{"formula": "wurtzite GaN co-doped with Li (4.17% of cation sites) and Zr (8.33% of cation sites)", "case": "stress-free, one quasi-random Ga42Zr4Li2N48 cell", "xc": "DFT-HSE06", "remark": "not checked against measurements", "static dielectric constant perpendicular to c at fixed strain": 9.95, "κ33 (static, fixed strain)": 11.61}
{"formula": "wurtzite AlN with Mg on 6.25% of the cation sites and compensating vacancies on 2.08% of the N sites", "case": "stress-free, one quasi-random Al45Mg3N47 cell", "xc": "DFT-r2SCAN", "static dielectric constant perpendicular to c at fixed strain": 7.90, "κ33 (static, fixed strain)": 9.35}